First-principles data

| crystal | symmetry | functional | log-log slope of magnetic moment versus volume | bulk modulus (K) [GPa] | expt. |
|---|---|---|---|---|---|
| triclinic V<sub>2</sub>S<sub>3</sub> | P-1 | r2SCAN meta-GGA | 0.85 | 72.4 | - |
| monoclinic MnFe<sub>3</sub>B<sub>4</sub> | Pm | r2SCAN meta-GGA | 1.61 | 212 | - |
| monoclinic CrSnS<sub>3</sub> | P2<sub>1</sub>/m | r2SCAN+rVV10 | 0.28 | 35.8 | - |
| monoclinic Cr<sub>2</sub>VTe<sub>6</sub> | C2/m | r2SCAN+rVV10 | 0.35 | 34.7 | - |
| Co2AuAl3 | P4/mmm | r2SCAN meta-GGA | 1.39 | 163 | - |
| tetragonal La<sub>4</sub>CoAg<sub>3</sub> | P4/mmm | r2SCAN meta-GGA | 0.62 | 53.7 | - |
| orthorhombic TiMnAl | Amm2 | r2SCAN meta-GGA | 1.86 | 96.7 | - |
| tetragonal TiNi | I4/mmm | r2SCAN meta-GGA | 6.54 | 156 | TiNi (phase not stated): bulk modulus 140 GPa |